DFT results

According to r2SCAN+D3(BJ), tetragonal ordered FeS0.5Te0.125Se0.375 [I4mm] (under uniaxial strain of +3.6% in the [100] direction, other dimensions fixed) has an avg. NN distance r_NN of 2.186 Å, a minimum distance from Fe to its nearest neighbors of 2.127 Å and a d_max from Fe to its first coordination shell of 2.644 Å. According to r2SCAN, rhombohedral Mn4Ir2Co [R-3m] (in the unit cell of Ti4Ir2Co) has an avg. NN distance r_NN of 2.611 Å and a mean distance between the Mn site and its first-shell neighbors of 2.760 Å. At the r2SCAN level, ScTaPt4Ga2 [P-6m2] (on the lattice of ScTaNi4Ga2) shows an avg. NN distance r_NN of 2.470 Å and an average distance from the Pt site to its 11 nearest neighbors of 2.595 Å. At the HSE06 level, a sheet of GaB3N2P2 shows an avg. NN distance r_NN of 1.614 Å, a vertical distance between the top and bottom atoms of 3.384 Å, an a-axis lattice constant of 3.055 Å, a b lattice parameter of 5.246 Å and an average distance from the Ga site to its 2 nearest neighbors of 1.849 Å. According to rev-vdW-DF2, trigonal ordered NbReSe2.5Te1.5 [P3m1] (in the unit cell of Pt2Re2Se5Te3) has an avg. NN distance r_NN of 2.628 Å and an average distance from the Nb site to its 6 nearest neighbors of 2.657 Å. According to r2SCAN, monoclinic Fe2Li6CuAg [Cm] (in the unit cell of Fe2Pd6CuAg) has an avg. NN distance r_NN of 2.532 Å and an average distance from the Li site to its 12 nearest neighbors of 2.779 Å. According to r2SCAN, LaY2Co2B2O3 [I4/mmm] (+1% biaxial strain in the (001) plane, other dimensions held) has an avg. NN distance r_NN of 2.076 Å, a minimum distance from Y to its nearest neighbors of 2.557 Å and a d_max from Y to its first coordination shell of 2.850 Å. According to PBEsol, RuIr2Co [Pmmm] (spins 120° spiral) has an avg. NN distance r_NN of 2.601 Å. At the r2SCAN level, trigonal CoCu3C6N6 [P-31m] (in the unit cell of CoAg3C6N6) shows an avg. NN distance r_NN of 1.354 Å and an average distance from the Cu site to its 2 nearest neighbors of 1.882 Å. According to HSE06, rhombohedral BaBi2Al2O7 [R32] (under uniaxial strain of -3% in the [0001] direction, other dimensions fixed) has an avg. NN distance r_NN of 1.881 Å, a minimum distance from Al to its nearest neighbors of 1.726 Å and a d_max from Al to its first coordination shell of 1.760 Å. According to r2SCAN, V3Mo3Si2 [R32] (+3.6% shear strain between [1-100] and [0001]) has an avg. NN distance r_NN of 2.438 Å, a minimum distance from Si to its nearest neighbors of 2.596 Å and a d_max from Si to its first coordination shell of 2.752 Å. At the r2SCAN level, tetragonal K5PtCuO2 [P4/mmm] (in the unit cell of K5PtAuO2) shows an avg. NN distance r_NN of 2.554 Å and an average distance from the Cu site to its 12 nearest neighbors of 3.746 Å.